DFT results

PtAgCu$_{2}$ [I4/mmm], (100) face, 8.0-Å-thick slab by r2SCAN -> surface formation energy 1.54 J m⁻²
YLF (LiYF$_{4}$), (001) face, 8.0-Å-thick slab by HSE06 -> surface formation energy 0.68 J m⁻²
Cd3Zn2Se2Te3 [Imm2], (010) surface, 8.7 Å film by r2SCAN+rVV10 -> surface formation energy 0.40 J m⁻²
Pt$_{2}$Ni$_{5}$Ga$_{2}$ [C2/m], (001) face, 11.0-Å-thick slab by HSE06 (remark: doubtful: it includes the strain energy of another functional's geometry) -> surface formation energy 1.69 J m⁻²
TaNi$_{7}$As$_{2}$ [I4/mmm], (100) face, 3.7-Å-thick slab by PBEsol -> surface formation energy 1.92 J m⁻²
HfMnO$_{4}$ [P2/c], (010) face, 5.1-Å-thick slab by r2SCAN (remark: not the ground state) -> surface formation energy 1.05 J m⁻²
KMoPO$_{5}$Cl [P4/nmm], (100) face, 9.7-Å-thick slab by r2SCAN+rVV10 -> surface formation energy 0.62 J m⁻²
TiMo [Pmmn], (010) face, 6.7-Å-thick slab by BLYP (remark: doubtful: it includes the strain energy of another functional's geometry) -> surface formation energy 1.93 J m⁻²
rutile SnO2 [P42/mnm], (101) surface, 5.3 Å film by rigid-ion Morse (force field) -> surface formation energy 1.97 J m⁻²
LaCu$_{2}$GaSn [P4/nmm], (100) face, 8.7-Å-thick slab by r2SCAN+SOC (remark: doubtful: the cells may differ in a second way, such as a distortion that only some of them made, so their differences needn't come from the stated change) -> surface formation energy 1.22 J m⁻²
HfTaB4 [P6/mmm], (11-20) surface, 7.8 Å film by HSE06 (remark: doubtful: it includes the strain energy of another functional's geometry) -> surface formation energy 3.00 J m⁻²
La2BiS [R-3m], (11-20) surface, 10.9 Å film by r2SCAN+SOC (remark: doubtful: it includes the strain energy of another functional's geometry) -> surface formation energy 0.88 J m⁻²
ScMn$_{2}$Al$_{5}$ [I4/mmm], (100) face, 9.8-Å-thick slab by PBEsol -> surface formation energy 1.90 J m⁻²
LaCoPdSb$_{2}$ [P4/nmm], (110) face, 6.8-Å-thick slab by MACE-MPA-0 (machine-learned potential) -> surface formation energy 0.83 J m⁻²
Zr$_{8}$Au [I4/mmm], (100) face, 9.5-Å-thick slab by mBEEF (remark: doubtful: it includes the strain energy of another functional's geometry) -> surface formation energy 1.69 J m⁻²
rubidium sodium rhodium fluoride Rb2NaRhF6 [No. 225], (110) surface, t_film = 9.0 Å by N12 (remark: doubtful: it includes the strain energy of another functional's geometry) -> surface formation energy 0.40 J m⁻²
TaIrO4 [C2/m], (100) surface, 17.8 Å film by PBEsol -> surface formation energy 1.60 J m⁻²
Sc$_{2}$C [P$\bar{3}$m1], (10$\bar{1}$0) face, 5.7-Å-thick slab by PBEsol (remark: doubtful: the cells may differ in a second way, such as a distortion that only some of them made, so their differences needn't come from the stated change) -> surface formation energy 1.65 J m⁻²
MgScNiCu [F$\bar{4}$3m], (110) face, 8.8-Å-thick slab by HSEsol (remark: doubtful: it includes the strain energy of another functional's geometry) -> surface formation energy 1.38 J m⁻²
PbCdSnS$_{3}$ [P3m1], (11$\bar{2}$0) face, 8.1-Å-thick slab by r2SCAN -> surface formation energy 0.21 J m⁻²
ZrSnO$_{4}$ [C2/c], (010) face, 10.6-Å-thick slab by PBEsol -> surface formation energy 0.88 J m⁻²
Cu3Au-type VPt$_{3}$, (311) face, 3.5-Å-thick slab by PET-OMat-S (machine-learned potential) -> surface formation energy 2.04 J m⁻²
Ag$_{3}$Cu$_{4}$ [I4/mmm], (100) face, 4.2-Å-thick slab by MACE-MPA-0 (machine-learned potential) -> surface formation energy 1.12 J m⁻²
Mn2Pt6Ni [Fmmm], (001) surface, 5.8 Å film by PBEsol (remark: not the ground state) -> surface formation energy 2.35 J m⁻²
K4HgP2 [R-3m], (11-20) surface, 14.0 Å film by PBEsol -> surface formation energy 0.31 J m⁻²
CrCoB [Fmmm], (110) surface, 7.1 Å film by r2SCAN (remark: doubtful) -> surface formation energy 2.66 J m⁻²
SrPtGa$_{3}$ [I4mm], (100) face, 10.9-Å-thick slab by r2SCAN+SOC (remark: doubtful: it includes the strain energy of another functional's geometry) -> surface formation energy 0.98 J m⁻²
Nb$_{4}$InC$_{2}$Se [P$\bar{6}$m2], (11$\bar{2}$0) face, 6.5-Å-thick slab by PET-OMAD-S (machine-learned potential) -> surface formation energy 2.12 J m⁻²
La4CuZn [P4/mmm], (110) surface, 10.5 Å film by vdW-DF3-opt1 (remark: doubtful: it includes the strain energy of another functional's geometry) -> surface formation energy 0.91 J m⁻²
Sc$_{2}$Ni$_{6}$Si [C2/m], (100) face, 8.3-Å-thick slab by BEEF-vdW (remark: doubtful: it includes the strain energy of another functional's geometry) -> surface formation energy 1.90 J m⁻²
Ta2W3 [R-3m], (0001) surface, 13.9 Å film by HSE06 (remark: doubtful: it includes the strain energy of another functional's geometry) -> surface formation energy 4.42 J m⁻²
IrPdGe$_{2}$ [Pmn2$_{1}$], (100) face, 10.9-Å-thick slab by optB88-vdW (remark: doubtful: it includes the strain energy of another functional's geometry) -> surface formation energy 1.63 J m⁻²